| formula | space group | system | method | remark | result |
|---|---|---|---|---|---|
| tungsten silicide WSi2 | No. 139 | vacancy-assisted scandium migration, substitutional on the W site, paired with V_W | r²SCAN | - | Q_Bader(Sc), lowest-energy state 1.33 e; magnetic moment of Sc in the lowest-energy state 0 μ_B; ground-state relaxation volume 3.3 Å3; minimum Sc-Si distance in the ground state 2.62 angstrom; minimum Sc-W distance in the ground state 3.20 angstrom |
| single Sc atom on freestanding monolayer 1H-TaS2 with an O_S substitutional defect in the upper face | - | at the site where it settles coming from above | rev-vdW-DF2 | - | Bader charge on the Sc atom 1.65 e; Hirshfeld spin moment of Sc 0.00 μ_B; N↑ − N↓ 0.0 μ_B; nearest-neighbour Sc–O distance 1.95 angstrom; nearest-neighbour Sc–S distance 2.38 angstrom; nearest-neighbour Sc–Ta distance 3.02 angstrom |
| RuAl intermetallic | No. 221 | vacancy-assisted scandium migration, initial configuration Sc on Ru site plus V(Ru), ground-state pair has Sc shifted to the Al site | r²SCAN | - | net Bader charge of the Sc atom in the transition state 1.42 e; magnetic moment of Sc at the transition state 0 μ_B; transition-state relaxation volume 11.5 Å3; closest Sc-Al contact in the saddle-point configuration 2.74 angstrom; closest Sc-Ru contact in the saddle-point configuration 2.85 angstrom |
| Mo | Im-3m | cleavage through a sheet of Sc on Mo sites in the (100) plane, 2.52 Sc per nm² or 1 per 4 primitive cells of the plane, neutral cell, cut between atomic planes 1.58 Å apart, with Sc in the crystal before cleaving | r²SCAN | r2SCAN probably overstates the clean faces' magnetism | Bader charge on Sc 1.32 e; shortest Sc-Mo interatomic distance 2.774 angstrom; expansion perpendicular to the sheet 0.05 angstrom |
| AuAl2 intermetallic | No. 225 | Sc_Al | r²SCAN | - | Bader charge on Sc 1.63 e; Sc site moment, m(Sc) 0 μ_B; defect relaxation volume 8.6 Å3; shortest Sc-Au interatomic distance 2.68 angstrom; shortest Sc-Al interatomic distance 3.05 angstrom |
| rhodium silicide RhSi | No. 62 | Sc_Rh | r²SCAN | - | Bader charge on Sc 1.53 e; Sc site moment, m(Sc) 0 μ_B; defect relaxation volume 8.5 Å3; shortest Sc-Si interatomic distance 2.59 angstrom; shortest Sc-Rh interatomic distance 2.81 angstrom |